{"formula": "tetragonal Zn2CuNi5N(001) surface", "sg": "No. 123", "case": "slab: large", "xc": "the study of adsorption in HSE06+D4 (starting from r2SCAN's structures)", "energy change on nitrogen adsorption using the HSE06 hybrid functional with Grimme's D4 dispersion [eV]": -1.58, "energy change on oxygen adsorption using the HSE06 hybrid functional with Grimme's D4 dispersion [eV]": -0.69, "HSE06+D4 adsorption energy difference (N minus O) [eV]": -0.88}
{"formula": "NiIr2", "sg": "Immm", "case": "(031) surface", "xc": "the study of adsorption in HSE06+D4 (starting from r2SCAN's structures)", "energy change on nitrogen adsorption using the HSE06 hybrid functional with Grimme's D4 dispersion [eV]": -0.67, "energy change on oxygen adsorption using the HSE06 hybrid functional with Grimme's D4 dispersion [eV]": 0.07, "HSE06+D4 adsorption energy difference (N minus O) [eV]": -0.73}
{"formula": "tetragonal Nb4C2N(100) surface", "sg": "No. 139", "xc": "the study of adsorption in HSE06+D4 (starting from r2SCAN's structures)", "energy change on nitrogen adsorption using the HSE06 hybrid functional with Grimme's D4 dispersion [eV]": -3.11}
{"formula": "AlHf2N MAX phase(0001) surface", "xc": "the study of adsorption in HSE06+D4 (starting from r2SCAN's structures)", "energy change on nitrogen adsorption using the HSE06 hybrid functional with Grimme's D4 dispersion [eV]": -3.13}